Sb$_2$S$_3$ (antimony trisulfide) [No. 62], two-dimensional (2D) nanosheet, 1L / r2SCAN+D3(BJ) / calculated smallest direct gap: 1.529 eV [observed: bulk Sb2S3 (Pnma): smallest direct gap 1.72 eV (single crystal, direct, optical absorption)]